{"compound": "Ru(0001) with 1 ML of H in fcc sites", "system": "C atom (in a molecule with no bond to the surface; bonded to N and 2 C; C-N 1.38 Å, C-C 1.40 to 1.41 Å) of intact adsorbed benzotriazole, adsorbate coverage of 0.99 per nm²", "method": "r²SCAN ΔSCF on r²SCAN+rVV10 geometries", "remark": "not checked against measurements; a charge-transfer final state, so the main line may lie higher", "core-level C 1s binding-energy shift (relative to C bonded to N and 2 C in gaseous benzotriazole, 1.38, 1.40 and 1.41 Å from its heavy neighbours, after adding the adsorbate-free surface's work function) [eV]": -1.12, "final-state (screening) part of the C 1s shift (relative to C bonded to N and 2 C in gaseous benzotriazole, 1.38, 1.40 and 1.41 Å from its heavy neighbours, after adding the adsorbate-free surface's work function) [eV]": -1.54}